Simulation summary

Within GGA-PBEsol, Ru segregated to the coincidence interface between Cu(111) and W(110) (solute coverage 1 atom per 1.11 nm², 10:8 coincidence cell, 5.3° rotation, W strained -0.3% and -2.3%) (remark: the same calculation in r2SCAN missed its lab check; an idealized interface, with no sites tried inside the W; the conductor would break within itself first) is found to have a Rice-Wang embrittlement energy per solute atom, signed negative for embrittlers and positive for cohesion enhancers, solute ending up on the Cu fracture surface of 1.10 eV.
fcc Ir Σ5 (001) twist grain boundary containing Zn (1 solute atom per 0.74 nm²) was studied in GGA-PBEsol (remark: only its sign in r2SCAN was checked against measurements), where its Rice-Wang strengthening energy per solute atom (positive = strengthening, negative = embrittling), solute left at its as-cleaved site equals -0.57 eV.